DFT results

[r2SCAN+rVV10] α-cristobalite SiO2(101) surface with 4.9 single silanol groups per nm², Si atom (in C2H7O2Si; bonded to O and 2 C, and to O of the surface) of the adsorbed product of the step O-SiMe2(NMe2)* + H2O2 → O-SiMe2(OOH)* + HNMe2 (earlier: SiMe2(NMe2)2 binds at O-H and loses NMe2 as HNMe2), adsorbed at a surface density of 0.61 × 10¹⁴ per cm² (remark: the product may have lower forms): Si-O bond distance = 1.67 Å, smallest bond length d(Si–C) = 1.84 Å, longest Si-C bond distance = 1.85 Å, distance from adsorbate Si to the bonded surface O atom = 1.63 Å, vertical distance above the highest heavy atom of the adsorbate-free surface = 1.6 Å
[r2SCAN+rVV10] bare NiAl(110), Si atom (bonded to O and 3 C) of intact adsorbed SiMe3(OMe), coverage 1.08 per nm²: Si-O bond distance = 1.73 Å, smallest bond length d(Si–C) = 1.85 Å, longest Si-C bond distance = 1.87 Å, vertical distance above the highest heavy atom of the adsorbate-free surface = 3.6 Å
[r2SCAN] cubic yttria (space group Ia-3, no. 206), aluminum–silicon defect pair (Al_Y–Si_Y), defect charge -1, C1 point symmetry (remark: the structure may be metastable in r2SCAN): d_min(Si–O) at the defect = 1.726 Å, average Al–O bond length over 3 bonds to the defect Al = 1.817 Å, net spin magnetic moment = 0 Bohr magnetons
[HSE06 at r2SCAN's lattice] monoclinic hafnia, silicon–copper defect pair (Si_Hf–Cu_i), defect charge +1, C1 point symmetry (remark: the structure may be metastable in r2SCAN): d_min(Si–O) at the defect = 1.662 Å
[r2SCAN+rVV10] Si0.5Ge0.5(100), with OH on each dimer's Si and H on its Ge, on alternate sides of the row, surface Si atom (bonded to O, Si and Ge, and to O of the adsorbate; 1.4 Å below the adsorbate-free surface's top heavy atom) beside reacted acetylacetone (enol) (inserted into a surface Ge-Si bond), coverage 0.82 per nm² (remark: one random arrangement of the alloy; other products may be lower): Si-O bond distance = 1.65 Å, Si-Si bond distance = 2.38 Å, Si-Ge bond distance = 2.38 Å, silicon–oxygen bond distance to the adsorbate = 1.65 Å